First-principles data

3R-MoSSe [R3m] by optB88-vdW → average volume per atom 19.9 Å³/atom
orthorhombic MnFe3Pt2Ni2 [Amm2] by LAK (remark: doubtful: it includes the strain energy of another functional's geometry) → formation energy -0.23 eV atom⁻¹
Hg2MgZnS4 [P3m1], 1 + 1 superlattice by PBEsol → average volume per atom 23.1 Å³/atom
tetragonal CdAlGaS4 [I-4], 1 + 1 superlattice by SevenNet-0 (machine-learned potential) → formation energy -0.84 eV atom⁻¹
TaS2, sheet, two layers, parallel, S over S by r2SCAN → electron work function 6.07 eV
monoclinic ordered NiPtGe0.5Si1.5 [Pm], 2 + 2 superlattice by PBEsol → average bond length from Ni to its 10 closest atoms 2.533 angstrom, average bond length from Pt to its 10 closest atoms 2.649 angstrom
cubic AlCNi3 [Pm-3m] by PBEsol → DOS within ~0.4 eV of E_F 0.456 states/eV per atom
hexagonal TaMoN2 [P-6m2] by PET-OMat-S (machine-learned potential) → elastic modulus C44 162.1 GPa, Poisson's ratio (Hill) 0.278, longitudinal wave velocity of the polycrystalline aggregate 7.069 km/s, speed of sound (shear waves, polycrystal) 3.919 km/s, θ_D from elastic constants 592.4 K
cubic BeFeCoSi [F-43m] by PBEsol (remark: doubtful) → DOS within ~0.4 eV of E_F 0.545 states/eV per atom
MoSe2, 2D sheet, two layers, parallel, Se over Mo by PBE+D3(BJ) (remark: doubtful) → conduction band minimum below the vacuum level 3.96 eV
WSSe, 2D sheet, two layers, parallel, S over a hollow by r²SCAN+D3(BJ)+SOC → theoretical direct gap E_g,dir 0.929 eV
AlGaAsSb [Pm], 1 + 1 superlattice by PBE → polycrystalline shear modulus in the Voigt-Reuss-Hill approximation 31.58 GPa, VRH-averaged elastic modulus E 79.15 GPa
tetragonal Ca4AsPO [I4mm], 1 + 1 superlattice by PBEsol → hole conductivity effective mass (directional harmonic mean) 0.369 m0
Al by PBE → unit-cell parameter a 4.039 angstrom, volumetric mass density 2.719 g cm⁻³, average nearest-neighbor distance ⟨d_NN⟩ 2.856 angstrom, average bond length from Al to its 12 closest atoms 2.856 angstrom [observed: a = 4.05 Å (fcc, 298 K, X-ray diffraction), density = 2.6989 g/cm³ (99.996% pure)]
Fe2Co3Pt3 [P-4m2] by PBE → net spin moment 1.50 μB/atom
BiSbSeTe2, 2D sheet, two layers, parallel, Te over Te by HSE06 (remark: doubtful) → conduction band minimum below the vacuum level 4.22 eV
trigonal YCuZnP2 [P3m1] by PBE → volumetric mass density 5.179 g cm⁻³, average nearest-neighbor distance ⟨d_NN⟩ 2.483 angstrom, unit-cell parameter a 3.978 angstrom, c lattice constant 6.547 angstrom, average bond length from Y to its 12 closest atoms 3.082 angstrom
HfZrH4 [R-3m] by r2SCAN → average volume per atom 8.9 Å³/atom
tetragonal ordered TiTa0.5Nb0.5Cu2 [P4/mmm] by PBEsol (remark: doubtful) → DOS within ~0.4 eV of E_F 1.005 states/eV per atom
trigonal CoTe2 [P-3m1] by r2SCAN → DOS within ~0.4 eV of E_F 0.464 states/eV per atom
Sc2NbVSi4 [Pm], 1 + 1 superlattice by PET-OMAD-S (machine-learned potential) → formation energy -0.73 eV atom⁻¹
trigonal ordered Sc0.5In0.5N [P3m1], 3 + 3 superlattice by revPBE → hole conductivity effective mass (directional harmonic mean) 0.588 m0
hexagonal NiPd [P-6m2], 1 + 1 superlattice by MEAM (force field) → average volume per atom 13.2 Å³/atom
tetragonal ordered PbTe0.25S0.25Se0.5 [P4mm], 1 + 1 superlattice by PBEsol → average volume per atom 29.3 Å³/atom